Calculated properties

amorphous phase of La2Si2O7, reaction Si-O + NH3 → Si-NH2 + H-O of one molecule with one Si-O bond, at one 1.63 Å bond chosen for a low-energy saddle point, where the Si under attack has 4 O neighbours and the leaving O has 1 Si and 2 La, its other bonds lying at 100° and 130° to this one | transition-state theory on r2SCAN+rVV10 (remark: not checked against measurements; a learned potential made the glass; other bonds change too; may be several orders of magnitude too high; the search is unsure in glasses with a metal; the highest of 3 saddles; includes the molecule's move from another atom, where it may react more easily; rough, as the saddle's unstable mode wasn't resolved; no tunnelling or back reaction) | log₁₀ of the elementary-step rate constant in s⁻¹ once the molecule has reached the bond, at 25 °C -2.4
α-cristobalite SiO2(101) with 4.9 single silanols per nm², N atom (in C4H13N2O3Si; bonded to 2 C and Si; one of 2 alike) of the adsorbed product of the step O-SiH(NMe2)2* + O3 → O-SiH(NMe2)(NMeCH2-OOOH)* (earlier: SiH(NMe2)3 binds at O-H and loses NMe2 as HNMe2), coverage 0.61 per nm² | r2SCAN+rVV10 (remark: the product may have lower forms) | smallest bonded N–C distance 1.42 Å | d_max(N–C) 1.47 Å | bond distance R(N–Si) 1.72 Å | Δz above the uppermost heavy atom of the adsorbate-free surface 1.9 Å
amorphous Al2O3 on an amorphous InGaZn4O7 substrate, Zn atom (bonded to 3 O at 2.03 to 2.10 Å and 1 C at 2.05 Å; bonded to the added C; 1.1 Å into the amorphous InGaZn4O7 from the interface) at C on O's site with added H (charge -1; 1.6 Å into the amorphous InGaZn4O7 from the interface) in a stack | PBEsol ΔSCF on HSE06 geometries (remark: atoms' shifts narrowly missed their lab check; one small model of the interface) | ΔBE(Zn 2p) vs. the interior mean of defect-free amorphous InGaZn4O7 -0.43 eV | initial-state contribution to the Zn 2p core-level shift relative to the mean line position inside defect-free amorphous InGaZn4O7 -0.25 eV | total minus initial-state Zn 2p BE shift, both measured from the mean line inside the amorphous InGaZn4O7 with the defect absent -0.18 eV
Ca- and Ta-codoped o-HfO2 (Pca2₁), Ca at 6.25% and Ta at 12.5% of the cation sublattice, mechanically free, single SQS configuration Hf26Ta4Ca2O64, uniform polarization flip, spacer layers turn polar and polar layers turn into spacers | DFT (PBEsol) (remark: the same calculation in r2SCAN+rVV10 missed its lab check; real films switch at far lower fields) | Ec,int from the path's maximum slope, forward direction 10.8 MV/cm | Ec,int from the path's maximum slope, backward direction 10.9 MV/cm
the gas-phase ligand exchange SiHCl2CH2CH3 + Zn(C2H5)2 → SiCl2(CH2CH3)2 + ZnH(C2H5) | PBE0-D3(BJ)//ωB97X-D3(BJ) (remark: not checked against measurements) | 298 K reaction enthalpy -42.7 kJ mol⁻¹
a-In–Ga–Zn–O with cation ratio In:Ga:Zn = 2:3:1, O atom (neighbours Ga at 1.85 Å (which has 4 O), Ga at 1.95 Å (5 O), Ga at 1.96 Å (4 O)), non-defective cell, melt-quench realization 3, spectrum broadened by 1 eV, photon energies calibrated using the experimental ZnO peak | LAK with a full core hole on r2SCAN geometries (remark: such values missed their lab check; a learned potential made the glass) | O K-edge absorption onset at a cross section of 0.25 Mb 532.11 eV | E_centroid (O K-edge XAS, 528–548 eV) 538.82 eV | photon energy of the 1st of 3 absorption maxima at the oxygen K edge 534.4 eV | O K-edge absorption peak energy (2nd of 3 peaks) 538.4 eV | hν at O K-edge XAS peak 3 of 3 541.4 eV
reaction Ni(CO)4* → Ni(CO)3* + CO* on Al/Ni-terminated NiAl(110) precovered with 5.3 CH3 per nm², cell cross-section 0.94 nm^2 | rev-vdW-DF2 (remark: this method missed its lab check on clean surfaces' barriers) | ETS − EIS, with the adsorbed reactant as initial state 0.17 eV
cadmium telluride (space group No. 216), compression ∥ [110], all other σij = 0 | r2SCAN meta-GGA (remark: past the first instability in r2SCAN) | smallest eigenvalue ρv² of the acoustic tensor under 12% compressive strain -0.6 GPa | smallest eigenvalue ρv² of the acoustic tensor under 14% compressive strain -2.6 GPa | smallest eigenvalue ρv² of the acoustic tensor under 22% compressive strain -11.0 GPa
missing N atom near the interface of a SiO2 film on GaN(1-100), 6.2 Å from interface 1 on the GaN side, site with 4 Ga neighbors | r2SCAN meta-GGA (remark: one site in one model; the same calculation in HSE06 missed its lab check) | effective U for charge state +2 -0.01 eV | effective U for charge state +1 2.38 eV | effective U for charge state 0 0.23 eV
baddeleyite-type hafnium dioxide, Sn_Hf–Ba_Hf, charge -1, spin 1/2, about C1 symmetry, nucleus: Ba with 8 O at 2.38 to 3.21 Å, part of the defect, 4.43 Å from the atom with the most spin | r2SCAN on HSE06 geometries | ¹³⁷Ba quadrupole coupling constant CQ -120 MHz | integrated spin magnetization in the atom's Voronoi volume 0.021 electrons
amorphous In-Ga-Zn oxide (In:Ga:Zn = 3:1:1), O atom (bonded to 2 In and 1 Ga at 1.83 to 2.09 Å), defect-free, quenched sample 7 | r2SCAN meta-GGA (remark: such values missed their lab check; a learned potential made the glass) | ¹⁷O quadrupolar coupling constant C_Q 5.47 MHz | EFG asymmetry parameter η 0.22
single magnesium atom on the (0001) face of zirconium | RPBE (remark: the same calculation in r2SCAN+rVV10 missed its lab check on metal adatoms; the program warned about an electronic state; the slab's magnetism may be an artefact) | ΔE_ads from the free atom (negative = exothermic) -1.495 eV